compound, symmetry, case, theory, remark, result
CoAgSi2, Pmc21, -, MACE-MPA-0 (machine-learned potential), doubtful: it relaxed to a cell whose proportions differ from the given one's by over 8%, E_f -0.10 eV per atom
monoclinic CrInNa2O4, C2/m, -0.75% equibiaxial strain in (001), DFT (PBE), -, magnetization M 0.38 μB per atom
trigonal LuYLa2O6, P3m1, ordered P3m1 structure with 30% unlike-atom pairs, DFT (PBE), -, volume per atom 14.9 Å³/atom
Sn2S3Se, -, sheet, HSE06@PBE, -, calculated Eg (direct) 1.960 eV
gray tin (Sn), -, -, PW91, doubtful, DOS within ~0.2 eV of EF 0.070 states/eV per atom
trigonal InCu2ScO4, P-3m1, "biaxially strained by +3% in the (0001) plane, cell otherwise fixed", DFT (PBEsol), -, calculated energy band gap 0.59 eV
HgLaTe2, R-3m, -, DFT-LDA, -, DOS within ~0.2 eV of EF 0.580 states/eV per atom; mean Fermi velocity ⟨vF⟩ 3.786 10⁵ m/s
NbWMo2Se8, P-6m2, +0.75% uniaxial strain along [1-100], GFN1-xTB (tight binding), doubtful: it relaxed to a cell whose proportions differ from the given one's by over 8%, DOS within ~0.4 eV of EF 0.335 states/eV per atom; E_strained − E_unstrained 0.446 meV per atom; uniaxial stress (tension positive) 0.920 GPa